Calculated properties

In-Ga-Zn oxide (amorphous, 2:1:3 metal atomic ratio), O atom (bonded to 2 Ga and 1 Zn; to 2 Ga and 2 Zn without the defect; 2.57 Å from the defect) at an O vacancy (charge 0; the missing O was bonded to 1 In, 1 Ga and 2 Zn; nearest metals Zn at 1.6 Å, Zn at 1.6 Å, In at 2.0 Å, Ga at 2.3 Å and Zn at 3.3 Å) by r2SCAN (remark: such values missed their lab check; a learned potential made the glass) -> ¹⁷O quadrupolar coupling constant C_Q 5.15 MHz, EFG asymmetry parameter η 0.56
amorphous indium-gallium oxide (1:2 In:Ga), O atom (bonded to 1 In and 2 Ga; 3.16 Å from the defect) (the lower in coupling of 2 such) at interstitial H (charge +1; as a hydroxyl; nearest metals Ga at 2.5 Å, In at 2.9 Å, In at 2.9 Å, Ga at 3.0 Å and Ga at 3.2 Å) by r2SCAN (remark: such values missed their lab check; a learned potential made the glass; the structure isn't a minimum in HSE06; the sign means little, as η is near 1) -> ¹⁷O quadrupolar coupling constant C_Q -4.53 MHz, EFG asymmetry parameter η 1
In-Ga-Zn oxide (amorphous, 5:1:3 metal atomic ratio), O atom (bonded to 2 In and 1 Zn; to 2 In and 2 Zn without the defect; 2.77 Å from the defect) at interstitial H (charge +1; as a hydroxyl; nearest metals Zn at 2.4 Å, Zn at 2.5 Å, Zn at 2.5 Å, In at 2.6 Å and In at 2.7 Å) by HSE06 on r2SCAN geometries (remark: such values missed their lab check; a learned potential made the glass; the structure isn't a minimum in HSE06; includes a lasting rearrangement of the glass) -> ¹⁷O quadrupolar coupling constant C_Q 4.54 MHz
In-Ga-Zn oxide (amorphous, 3:2:1 metal atomic ratio), O atom (bonded to 2 In and 1 Zn at 1.92 to 2.08 Å), non-defective cell, melt-quench realization 7 by HSE06 on r2SCAN geometries (remark: such values missed their lab check; a learned potential made the glass) -> ¹⁷O quadrupolar coupling constant C_Q 6.90 MHz
amorphous In-Ga-Zn oxide (In:Ga:Zn = 1:4:1), O atom (bonded to 2 Ga and 1 Zn; 3.69 Å from the defect) at an O vacancy holding two H (charge +2; as one H on metal and a hydroxyl; the missing O was bonded to 1 In, 1 Ga and 1 Zn; nearest metals Ga at 2.0 Å, In at 2.2 Å, Zn at 2.2 Å, Ga at 3.2 Å and Ga at 3.8 Å) by HSE06 on r2SCAN geometries (remark: such values missed their lab check; a learned potential made the glass) -> ¹⁷O quadrupolar coupling constant C_Q 4.58 MHz
amorphous gallium-zinc oxide (1:1 Ga:Zn), O atom (bonded to 2 Ga and 2 Zn at 1.89 to 2.07 Å), non-defective cell, melt-quench realization 3 by HSE06 on r2SCAN geometries (remark: such values missed their lab check; a learned potential made the glass) -> ¹⁷O quadrupolar coupling constant C_Q 2.16 MHz
amorphous In-Ga-Zn oxide (In:Ga:Zn = 3:1:1), O atom (bonded to 1 In, 2 Ga and 1 Zn; 3.72 Å from the defect) at interstitial H (charge +1; as a hydroxyl; nearest metals Zn at 2.3 Å, Zn at 2.5 Å, In at 2.6 Å, In at 2.8 Å and In at 2.8 Å) by LAK on r2SCAN geometries (remark: such values missed their lab check; a learned potential made the glass; includes a lasting rearrangement of the glass) -> ¹⁷O quadrupolar coupling constant C_Q 2.97 MHz
In-Ga-Zn oxide (amorphous, 2:1:2 metal atomic ratio), O atom (bonded to 2 In and 2 Ga at 1.84 to 2.23 Å), non-defective cell, melt-quench realization 6 by r2SCAN (remark: such values missed their lab check; a learned potential made the glass) -> ¹⁷O quadrupolar coupling constant C_Q 2.34 MHz, EFG asymmetry parameter η 0.63
amorphous In-Ga-Zn oxide (In:Ga:Zn = 1:3:6), O atom (bonded to 3 Zn; 3.97 Å from the defect) at interstitial H (charge -1; as a hydroxyl; nearest metals Zn at 2.6 Å, Zn at 2.7 Å, Zn at 2.9 Å, Ga at 3.0 Å and In at 3.2 Å) by LAK on r2SCAN geometries (remark: such values missed their lab check; a learned potential made the glass; it may ionize in a larger cell; metals trap two of the electrons, and in HSE06 such forms are almost never as stable as charge +1) -> ¹⁷O quadrupolar coupling constant C_Q 4.41 MHz
In-Ga-Zn oxide (amorphous, 1:1:2 metal atomic ratio), O atom (bonded to 1 In and 2 Ga; 3.35 Å from the defect) at an O vacancy holding one H (charge -1; as H on metal; the missing O was bonded to 1 Ga and 2 Zn; nearest metals Zn at 1.6 Å, Ga at 1.7 Å, Zn at 2.1 Å, Zn at 3.2 Å and Ga at 3.3 Å) by r2SCAN (remark: such values missed their lab check; a learned potential made the glass; it may ionize in a larger cell; metals trap two of the electrons, and in HSE06 such forms are almost never as stable as charge +1) -> ¹⁷O quadrupolar coupling constant C_Q 5.72 MHz, EFG asymmetry parameter η 0.12
amorphous gallium-zinc oxide (1:2 Ga:Zn), O atom (bonded to 1 Ga and 3 Zn; 3.77 Å from the defect) at interstitial H (charge +1; as a hydroxyl; nearest metals Zn at 2.5 Å, Ga at 2.5 Å, Zn at 2.6 Å, Zn at 2.9 Å and Zn at 3.1 Å) by HSE06 on r2SCAN geometries (remark: such values missed their lab check; a learned potential made the glass) -> ¹⁷O quadrupolar coupling constant C_Q -2.56 MHz
amorphous gallium-zinc oxide (5:1 Ga:Zn), O atom (bonded to 3 Ga; 2.64 Å from the defect) (the lower in coupling of 2 such) at an O vacancy with one H 4.0 Å away (charge +1; as H on metal; the missing O was bonded to 3 Ga; the metals nearest to the vacant site are Ga at 1.7 Å, Ga at 2.1 Å, Ga at 2.4 Å, Ga at 3.0 Å and Ga at 3.4 Å) by r2SCAN (remark: such values missed their lab check; a learned potential made the glass; includes a lasting rearrangement of the glass) -> ¹⁷O quadrupolar coupling constant C_Q 4.82 MHz, EFG asymmetry parameter η 0.64
amorphous In-Ga oxide (In:Ga = 1:5), O atom (bonded to 3 Ga; 3.66 Å from the defect) at interstitial H (charge -1; as H on metal; nearest metals Ga at 1.6 Å, In at 2.1 Å, Ga at 3.0 Å, Ga at 3.0 Å and Ga at 3.3 Å) by LAK on r2SCAN geometries (remark: such values missed their lab check; a learned potential made the glass; usually not the lowest form at this charge; the sign means little, as η is near 1) -> ¹⁷O quadrupolar coupling constant C_Q 2.53 MHz
amorphous In-Zn oxide (In:Zn = 1:2), O atom (bonded to 4 Zn; 3.37 Å from the defect) at interstitial H (charge -1; as H on metal; nearest metals Zn at 1.7 Å, Zn at 1.7 Å, Zn at 2.6 Å, Zn at 2.7 Å and Zn at 2.9 Å) by HSE06 on r2SCAN geometries (remark: such values missed their lab check; a learned potential made the glass; usually not the lowest form at this charge; includes a lasting rearrangement of the glass) -> ¹⁷O quadrupolar coupling constant C_Q -3.23 MHz
In-Ga-Zn oxide (amorphous, 1:2:1 metal atomic ratio), O atom (bonded to 1 Ga and 3 Zn at 1.90 to 2.12 Å), non-defective cell, melt-quench realization 8 by r2SCAN (remark: such values missed their lab check; a learned potential made the glass) -> ¹⁷O quadrupolar coupling constant C_Q 1.80 MHz, EFG asymmetry parameter η 0.62
amorphous indium-gallium oxide (2:1 In:Ga), O atom (bonded to 3 In and 1 Ga; 3.70 Å from the defect) at an O vacancy holding two H (charge +2; as one H on metal and a hydroxyl; the missing O was bonded to 1 In and 2 Ga; nearest metals Ga at 2.0 Å, Ga at 2.1 Å, In at 2.4 Å, In at 3.0 Å and Ga at 3.7 Å) by r2SCAN (remark: such values missed their lab check; a learned potential made the glass) -> ¹⁷O quadrupolar coupling constant C_Q 1.89 MHz, EFG asymmetry parameter η 0.86
amorphous indium-zinc oxide (2:1 In:Zn), O atom (bonded to 3 In at 2.03 to 2.18 Å), non-defective cell, melt-quench realization 5 by r2SCAN (remark: such values missed their lab check; a learned potential made the glass) -> ¹⁷O quadrupolar coupling constant C_Q 2.60 MHz, EFG asymmetry parameter η 0.69
amorphous In-Ga oxide (In:Ga = 1:1), O atom (bonded to 3 In at 2.07 to 2.11 Å), defect-free, quenched sample 7 by r2SCAN (remark: such values missed their lab check; a learned potential made the glass) -> ¹⁷O quadrupolar coupling constant C_Q 4.19 MHz, EFG asymmetry parameter η 0.39
amorphous Ga2O3, O atom (bonded to 3 Ga; 2.70 Å from the defect) at an O vacancy (charge 0; the missing O was bonded to 3 Ga; nearest metals Ga at 1.6 Å, Ga at 1.8 Å, Ga at 2.1 Å, Ga at 3.1 Å and Ga at 3.3 Å) by HSE06 on r2SCAN geometries (remark: such values missed their lab check; a learned potential made the glass) -> ¹⁷O quadrupolar coupling constant C_Q 6.20 MHz
amorphous In2O3, O atom (bonded to 4 In; 3.93 Å from the defect) at interstitial H (charge -1; as a hydroxyl; nearest metals In at 2.6 Å, In at 2.7 Å, In at 2.7 Å, In at 2.7 Å and In at 2.9 Å) by HSE06 on r2SCAN geometries (remark: such values missed their lab check; a learned potential made the glass; it may ionize in a larger cell; metals trap two of the electrons, and in HSE06 such forms are almost never as stable as charge +1) -> ¹⁷O quadrupolar coupling constant C_Q 2.66 MHz
In-Ga-Zn oxide (amorphous, 2:3:1 metal atomic ratio), O atom (bonded to 1 In, 1 Ga and 1 Zn; 2.77 Å from the defect) at an O vacancy holding two H (charge 0; as two H on metals; the missing O was bonded to 1 In and 2 Ga; nearest metals Ga at 2.0 Å, In at 2.1 Å, Ga at 2.5 Å, In at 3.0 Å and Ga at 3.4 Å) by HSE06 on r2SCAN geometries (remark: such values missed their lab check; a learned potential made the glass) -> ¹⁷O quadrupolar coupling constant C_Q 3.40 MHz
amorphous gallium-zinc oxide (1:5 Ga:Zn), O atom (bonded to 4 Zn at 1.87 to 2.08 Å), non-defective cell, melt-quench realization 4 by HSE06 on r2SCAN geometries (remark: such values missed their lab check; a learned potential made the glass; the sign means little, as η is near 1) -> ¹⁷O quadrupolar coupling constant C_Q -2.36 MHz
amorphous gallium-zinc oxide (2:1 Ga:Zn), O atom (bonded to 3 Ga; 2.73 Å from the defect) at an O vacancy holding one H (charge +1; as H on metal; the missing O was bonded to 3 Ga; nearest metals Ga at 1.7 Å, Ga at 2.1 Å, Ga at 3.0 Å, Ga at 3.0 Å and Zn at 3.1 Å) by r2SCAN (remark: such values missed their lab check; a learned potential made the glass) -> ¹⁷O quadrupolar coupling constant C_Q 5.75 MHz, EFG asymmetry parameter η 0.18
amorphous indium-zinc oxide (5:1 In:Zn), O atom (bonded to 4 In; to 3 In without the defect; 2.74 Å from the defect) at interstitial H (charge -1; as H on metal; nearest metals In at 1.9 Å, In at 2.0 Å, In at 2.9 Å, In at 3.1 Å and In at 3.3 Å) by HSE06 on r2SCAN geometries (remark: such values missed their lab check; a learned potential made the glass; usually not the lowest form at this charge; includes a lasting rearrangement of the glass) -> ¹⁷O quadrupolar coupling constant C_Q -2.70 MHz
amorphous InGaZnO₄ generated with a cooling rate of 3 K/ps, O atom (bonded to 1 In, 1 Ga and 2 Zn; 2.82 Å from the defect) (the lower in coupling of 2 such) at an O vacancy with one H 3.7 Å away (charge -1; as H on metal; the missing O was bonded to 1 In, 1 Ga and 2 Zn; the metals nearest to the vacant site are Ga at 1.2 Å, Ga at 1.7 Å, Ga at 2.8 Å, Zn at 3.0 Å and In at 3.3 Å) by LAK on r2SCAN geometries (remark: such values missed their lab check; a learned potential made the glass; it may ionize in a larger cell; metals trap two of the electrons, and in HSE06 such forms are almost never as stable as charge +1; the sign means little, as η is near 1) -> ¹⁷O quadrupolar coupling constant C_Q -1.23 MHz
amorphous indium-zinc oxide (1:5 In:Zn), O atom (bonded to 1 In and 2 Zn; to 1 In and 3 Zn without the defect; 3.09 Å from the defect) at an O vacancy (charge 0; the missing O was bonded to 1 In and 3 Zn; nearest metals Zn at 1.7 Å, Zn at 1.7 Å, Zn at 1.7 Å, In at 2.5 Å and In at 3.4 Å) by LAK on r2SCAN geometries (remark: such values missed their lab check; a learned potential made the glass; the sign means little, as η is near 1) -> ¹⁷O quadrupolar coupling constant C_Q 3.73 MHz
amorphous indium-zinc oxide (1:3 In:Zn), O atom (of a hydroxyl; neighbours Zn at 2.03 Å (which has 5 O), In at 2.23 Å (5 O); H at 0.977 Å; 0.98 Å from the defect) at two interstitial H from a split H2 (charge 0; as one H on metal and a hydroxyl; the metals nearest to either H are Zn at 1.6 Å, Zn at 1.7 Å, Zn at 2.5 Å, Zn at 2.5 Å and In at 2.7 Å) by HSE06 on r2SCAN geometries (remark: such values missed their lab check; a learned potential made the glass; includes a lasting rearrangement of the glass) -> ¹⁷O quadrupolar coupling constant C_Q -5.89 MHz, EFG asymmetry parameter η 0.33
In-Ga-Zn oxide (amorphous, 5:1:6 metal atomic ratio), O atom (bonded to 1 In and 3 Zn; 3.07 Å from the defect) (the higher in coupling of 2 such) at an O vacancy (charge 0; the missing O was bonded to 4 Zn; nearest metals Zn at 1.5 Å, Zn at 1.6 Å, Zn at 1.7 Å, Zn at 2.9 Å and Zn at 3.2 Å) by r2SCAN (remark: such values missed their lab check; a learned potential made the glass) -> ¹⁷O quadrupolar coupling constant C_Q 1.67 MHz, EFG asymmetry parameter η 0.32
In-Ga-Zn oxide (amorphous, 1:3:2 metal atomic ratio), O atom (bonded to 1 In, 1 Ga and 1 Zn at 1.84 to 2.15 Å), non-defective cell, melt-quench realization 6 by HSE06 on r2SCAN geometries (remark: such values missed their lab check; a learned potential made the glass) -> ¹⁷O quadrupolar coupling constant C_Q 4.09 MHz
In-Ga-Zn oxide (amorphous, 10:1:1 metal atomic ratio), O atom (bonded to 3 In and 1 Zn; 2.80 Å from the defect) at an O vacancy (charge 0; the missing O was bonded to 4 In; nearest metals In at 1.5 Å, In at 1.9 Å, In at 2.4 Å, In at 2.6 Å and In at 3.7 Å) by LAK on r2SCAN geometries (remark: such values missed their lab check; a learned potential made the glass; includes a lasting rearrangement of the glass; the sign means little, as η is near 1) -> ¹⁷O quadrupolar coupling constant C_Q 2.15 MHz
In-Ga-Zn oxide (amorphous, 4:1:1 metal atomic ratio), O atom (bonded to 4 In; 2.78 Å from the defect) at an O vacancy holding one H (charge +1; as H on metal; the missing O was bonded to 4 In; nearest metals In at 2.1 Å, In at 2.3 Å, In at 2.5 Å, In at 2.6 Å and Ga at 3.3 Å) by r2SCAN (remark: such values missed their lab check; a learned potential made the glass) -> ¹⁷O quadrupolar coupling constant C_Q 1.98 MHz, EFG asymmetry parameter η 0.55